Calculated properties

PBEsol+D3 run on CsAu (Pm-3m) finished: directional harmonic mean hole mass ⟨1/mh*⟩⁻¹ = 0.116 mₑ
DFT (PBEsol) run on ordered Ga0.5Al0.5P (P-4m2), -1% equibiaxial strain in (001) finished: directional harmonic mean hole mass ⟨1/mh*⟩⁻¹ = 0.271 mₑ, Hill-averaged shear modulus GH = 49.25 GPa, Young's modulus (Voigt–Reuss–Hill average) = 125.0 GPa, second-order elastic constant C11 = 167.5 GPa, second-order elastic constant C12 = 36.35 GPa